Calculated properties

- Ti6LiAs2 (P-62m): PBEsol elastic stiffness constant C33 168.7 GPa, elastic stiffness constant C44 89.04 GPa, polycrystalline Poisson's ratio ν (Hill average) 0.263, longitudinal sound velocity vl (polycrystalline) 6.477 km/s, transverse wave speed cT in a polycrystalline solid 3.672 km/s, Debye temperature from elastic wave velocities 488.7 K
- Sn2Ge3C (P3m1, No. 156): HSE06 elastic stiffness constant C33 176.8 GPa, elastic stiffness constant C44 42.26 GPa, polycrystalline Poisson's ratio ν (Hill average) 0.245, Vickers hardness HV from an empirical formula 6.901 GPa, longitudinal sound velocity vl (polycrystalline) 4.834 km/s, transverse wave speed cT in a polycrystalline solid 2.810 km/s
- WPt2In (P4/mmm, No. 123): HSE06 elastic stiffness constant C33 300.2 GPa, elastic stiffness constant C44 40.98 GPa, polycrystalline Poisson's ratio ν (Hill average) 0.378, longitudinal sound velocity vl (polycrystalline) 4.077 km/s, transverse wave speed cT in a polycrystalline solid 1.805 km/s, Debye temperature from elastic wave velocities 239.2 K
- Mg2SrS3 (P-3m1, No. 164): PBEsol elastic stiffness constant C33 126.5 GPa, elastic stiffness constant C44 45.69 GPa, polycrystalline Poisson's ratio ν (Hill average) 0.247, longitudinal sound velocity vl (polycrystalline) 6.204 km/s, transverse wave speed cT in a polycrystalline solid 3.595 km/s, Debye temperature from elastic wave velocities 435.9 K
- D019 YMg3: r2SCAN elastic stiffness constant C33 90.98 GPa, elastic stiffness constant C44 22.38 GPa, polycrystalline Poisson's ratio ν (Hill average) 0.288, longitudinal sound velocity vl (polycrystalline) 5.154 km/s, transverse wave speed cT in a polycrystalline solid 2.810 km/s, Debye temperature from elastic wave velocities 319.3 K
- Ti4GaC2P (P-6m2, No. 187): PBEsol elastic stiffness constant C33 302.5 GPa, elastic stiffness constant C44 135.7 GPa, polycrystalline Poisson's ratio ν (Hill average) 0.223, longitudinal sound velocity vl (polycrystalline) 7.876 km/s, transverse wave speed cT in a polycrystalline solid 4.705 km/s, Debye temperature from elastic wave velocities 662.5 K
- Na3BiS4 (I-42m): PBEsol elastic stiffness constant C33 21.78 GPa, elastic stiffness constant C44 7.62 GPa, polycrystalline Poisson's ratio ν (Hill average) 0.401, longitudinal sound velocity vl (polycrystalline) 3.135 km/s, transverse wave speed cT in a polycrystalline solid 1.274 km/s, Debye temperature from elastic wave velocities 139.1 K
- Nb2IrCu (P4/mmm, No. 123): PBEsol elastic stiffness constant C33 278.2 GPa, elastic stiffness constant C44 118.4 GPa, intraband plasma frequency ωp (isotropic average) 6.323 eV, Drude ħω_p (ab-plane component) 6.776 eV, c-axis unscreened plasma energy 5.303 eV, ρ × λ (directional average) 6.674 10⁻¹⁶ Ω m²
- Cd2SnGeN4 (I-4, No. 82): B3LYP elastic stiffness constant C33 173.3 GPa, elastic stiffness constant C44 95.80 GPa, polycrystalline Poisson's ratio ν (Hill average) 0.292, longitudinal sound velocity vl (polycrystalline) 5.789 km/s, transverse wave speed cT in a polycrystalline solid 3.140 km/s, Debye temperature from elastic wave velocities 425.8 K
- TaMoRu4Pt2 (I4/mmm, No. 139): optPBE-vdW elastic stiffness constant C33 418.2 GPa, elastic stiffness constant C44 215.4 GPa, polycrystalline Poisson's ratio ν (Hill average) 0.249, longitudinal sound velocity vl (polycrystalline) 5.831 km/s, transverse wave speed cT in a polycrystalline solid 3.370 km/s, Debye temperature from elastic wave velocities 452.1 K
- RhCo3Al4 (P4/mmm): PBEsol elastic stiffness constant C33 329.3 GPa, elastic stiffness constant C44 142.4 GPa, polycrystalline Poisson's ratio ν (Hill average) 0.257, longitudinal sound velocity vl (polycrystalline) 7.168 km/s, transverse wave speed cT in a polycrystalline solid 4.102 km/s, Debye temperature from elastic wave velocities 596.9 K
- Zr3S3Se2Te (P3m1, No. 156): rVV10 elastic stiffness constant C33 43.41 GPa, elastic stiffness constant C44 10.25 GPa, polycrystalline Poisson's ratio ν (Hill average) 0.249
- Pd2Ag2Zn (I4/mmm): PBEsol elastic stiffness constant C33 174.7 GPa, elastic stiffness constant C44 78.67 GPa, polycrystalline Poisson's ratio ν (Hill average) 0.348, longitudinal sound velocity vl (polycrystalline) 4.449 km/s, transverse wave speed cT in a polycrystalline solid 2.150 km/s, Debye temperature from elastic wave velocities 291.6 K
- Ti2Ga (P6_3/mmc, No. 194): PBEsol elastic stiffness constant C33 239.5 GPa, elastic stiffness constant C44 70.81 GPa, polycrystalline Poisson's ratio ν (Hill average) 0.275, longitudinal sound velocity vl (polycrystalline) 6.158 km/s, transverse wave speed cT in a polycrystalline solid 3.429 km/s, Debye temperature from elastic wave velocities 455.5 K
- Sn2GeSi (P3m1, No. 156): HSE06 elastic stiffness constant C33 133.9 GPa, elastic stiffness constant C44 31.41 GPa, polycrystalline Poisson's ratio ν (Hill average) 0.243, Vickers hardness HV from an empirical formula 5.394 GPa, longitudinal sound velocity vl (polycrystalline) 4.576 km/s, transverse wave speed cT in a polycrystalline solid 2.666 km/s
- Pb2TiNbO6 (P4/mmm, No. 123): PBEsol elastic stiffness constant C33 334.1 GPa, elastic stiffness constant C44 61.54 GPa, polycrystalline Poisson's ratio ν (Hill average) 0.322, longitudinal sound velocity vl (polycrystalline) 5.858 km/s, transverse wave speed cT in a polycrystalline solid 3.000 km/s, Debye temperature from elastic wave velocities 429.5 K
- La2Ni2GaAs (P-6m2, No. 187): PBEsol elastic stiffness constant C33 108.8 GPa, elastic stiffness constant C44 7.35 GPa, intraband plasma frequency ωp (isotropic average) 3.100 eV, Drude ħω_p (ab-plane component) 3.496 eV, c-axis unscreened plasma energy 2.094 eV, ρ × λ (directional average) 17.70 10⁻¹⁶ Ω m²
- Zn3CdAt8 (P-3m1, No. 164): rVV10 elastic stiffness constant C33 28.78 GPa, elastic stiffness constant C44 3.65 GPa, maximum zone-centre vibrational frequency of the computational cell 131.8 1/cm, energy relative to the composition-weighted average of CdAt2 and ZnAt2 in their P-3m1 forms 4.968 meV per atom, polycrystalline Poisson's ratio ν (Hill average) 0.359
- YCo2BSi (I4mm): PBEsol elastic stiffness constant C33 192.9 GPa, elastic stiffness constant C44 139.9 GPa, intraband plasma frequency ωp (isotropic average) 4.715 eV, Drude ħω_p (ab-plane component) 3.793 eV, c-axis unscreened plasma energy 6.157 eV, ρ × λ (directional average) 11.70 10⁻¹⁶ Ω m²
- TaNbC2 (R3m, No. 160): PBEsol elastic stiffness constant C33 676.5 GPa, elastic stiffness constant C44 217.8 GPa, intraband plasma frequency ωp (isotropic average) 1.548 eV, Drude ħω_p (ab-plane component) 1.762 eV, c-axis unscreened plasma energy 0.988 eV, ρ × λ (directional average) 88.96 10⁻¹⁶ Ω m²
- LaNiGe (I41md): PBEsol elastic stiffness constant C33 152.1 GPa, elastic stiffness constant C44 27.51 GPa, intraband plasma frequency ωp (isotropic average) 2.652 eV, Drude ħω_p (ab-plane component) 2.879 eV, c-axis unscreened plasma energy 2.125 eV, ρ × λ (directional average) 22.73 10⁻¹⁶ Ω m²
- NaSnAs (P6_3mc, No. 186): rev-vdW-DF2 elastic stiffness constant C33 34.51 GPa, elastic stiffness constant C44 13.49 GPa, polycrystalline Poisson's ratio ν (Hill average) 0.248
- Cd2GeSe4 (I-42m, No. 121): PBEsol elastic stiffness constant C33 38.32 GPa, elastic stiffness constant C44 20.72 GPa, polycrystalline Poisson's ratio ν (Hill average) 0.301, longitudinal sound velocity vl (polycrystalline) 2.966 km/s, transverse wave speed cT in a polycrystalline solid 1.581 km/s, Debye temperature from elastic wave velocities 174.1 K
- PbGe3 (R3m, No. 160): PBEsol elastic stiffness constant C33 99.56 GPa, elastic stiffness constant C44 24.45 GPa, polycrystalline Poisson's ratio ν (Hill average) 0.275, longitudinal sound velocity vl (polycrystalline) 3.665 km/s, transverse wave speed cT in a polycrystalline solid 2.043 km/s, Debye temperature from elastic wave velocities 225.5 K
- HfZrCSe (P-6m2, No. 187): PBEsol elastic stiffness constant C33 319.6 GPa, elastic stiffness constant C44 144.2 GPa, polycrystalline Poisson's ratio ν (Hill average) 0.215, longitudinal sound velocity vl (polycrystalline) 5.872 km/s, transverse wave speed cT in a polycrystalline solid 3.538 km/s, Debye temperature from elastic wave velocities 465.0 K
- In4Bi3Se (I-42m, No. 121): PBEsol elastic stiffness constant C33 43.30 GPa, elastic stiffness constant C44 11.83 GPa, maximum zone-centre vibrational frequency of the computational cell 146.4 1/cm, polycrystalline Poisson's ratio ν (Hill average) 0.377, longitudinal sound velocity vl (polycrystalline) 2.712 km/s, transverse wave speed cT in a polycrystalline solid 1.206 km/s
- CaMgSi (P4/nmm, No. 129): PBEsol elastic stiffness constant C33 92.92 GPa, elastic stiffness constant C44 37.33 GPa, polycrystalline Poisson's ratio ν (Hill average) 0.210, longitudinal sound velocity vl (polycrystalline) 6.691 km/s, transverse wave speed cT in a polycrystalline solid 4.055 km/s, Debye temperature from elastic wave velocities 470.3 K
- VTa2N3 (R32, No. 155): PBEsol elastic stiffness constant C33 874.4 GPa, elastic stiffness constant C44 251.9 GPa, polycrystalline Poisson's ratio ν (Hill average) 0.218, longitudinal sound velocity vl (polycrystalline) 7.379 km/s, transverse wave speed cT in a polycrystalline solid 4.433 km/s, Debye temperature from elastic wave velocities 678.8 K
- ZrSnPt3Se10 (P3m1): HSE06+D3(BJ) elastic stiffness constant C33 54.37 GPa, elastic stiffness constant C44 27.44 GPa, polycrystalline Poisson's ratio ν (Hill average) 0.244
- MgV4InN2 (P-6m2, No. 187): PBEsol elastic stiffness constant C33 262.4 GPa, elastic stiffness constant C44 89.65 GPa, polycrystalline Poisson's ratio ν (Hill average) 0.226, longitudinal sound velocity vl (polycrystalline) 6.745 km/s, transverse wave speed cT in a polycrystalline solid 4.014 km/s, Debye temperature from elastic wave velocities 567.0 K
- TaWIr6 (P-6m2, No. 187): PBEsol elastic stiffness constant C33 723.1 GPa, elastic stiffness constant C44 190.5 GPa, polycrystalline Poisson's ratio ν (Hill average) 0.257, longitudinal sound velocity vl (polycrystalline) 5.497 km/s, transverse wave speed cT in a polycrystalline solid 3.143 km/s, Debye temperature from elastic wave velocities 426.7 K
- Na2MgHgF6 (R3, No. 146): PBEsol elastic stiffness constant C33 71.93 GPa, elastic stiffness constant C44 22.32 GPa, polycrystalline Poisson's ratio ν (Hill average) 0.346, longitudinal sound velocity vl (polycrystalline) 4.295 km/s, transverse wave speed cT in a polycrystalline solid 2.083 km/s, Debye temperature from elastic wave velocities 293.3 K